DFT-r2SCAN gives tetragonal Sc5Mg4Hf [#123] an unscreened Drude ħω_p of 3.20 eV, an unscreened plasma energy (minimum over polarisation directions) of 1.65 eV, an energy of the lowest-lying plasmon of 12.72 eV, a plasmonic figure of merit −ε′/ε″ at 633 nm of 0.35, a solar absorptance of an opaque sample of 40 % and a daylight transmission at 10 nm thickness of 33 %.
DFT-r2SCAN predicts that orthorhombic IrGa3 [#63] has an ε2 at 0.5 eV excluding the intraband (Drude) term of 28, an ε2 at 0.75 eV excluding the intraband (Drude) term of 30, an ε2 at 1 eV excluding the intraband (Drude) term of 36, an ε2 at 1.25 eV excluding the intraband (Drude) term of 28, an ε2 at 1.5 eV excluding the intraband (Drude) term of 22 and an ε2 at 2 eV excluding the intraband (Drude) term of 19.
r2SCAN+rVV10 predicts that Ba2CuAuN [P4/mmm] has a volume-specific absorption cross-section σ_abs/V of a small sphere in H₂O (400–700 nm) of 23 μm²/μm³ and a volume-specific absorption cross-section σ_abs/V of a small sphere in H₂O (700–1350 nm) of 15 μm²/μm³.
r2SCAN+rVV10 shifted to the HSE06 gap predicts that monoclinic C4H16ClN8NpO6 [#15] has a direct absorption onset at α = 1 μm⁻¹ of 6.17 eV, a computed absorption edge offset above Eg of 1.93 eV, a direct absorption onset at α = 10 μm⁻¹ of 7.79 eV, an α_dir(589 nm) of 0.00 per μm and a photovoltaic efficiency limit of a 0.5 μm film from direct optical transitions of 0.0 %.